Computed values

magnesium orthogermanate (Pnma), H_i, in the growth regime where the defect forms most readily by r²SCAN with HSE06 band edges -> defect formation energy at the valence band maximum (q = +1) -2.00 eV, defect formation energy at the valence band maximum (q = -1) 6.60 eV
bismuth sesquioxide (P21/c), F_O, Wyckoff 4e, fractional coordinates (0.22, 0.56, 0.57), defect formation energy minimized over allowed chemical potentials by r²SCAN with HSE06 band edges (remark: further charges may be stable) -> defect formation energy at the valence band maximum (q = +1) -1.69 eV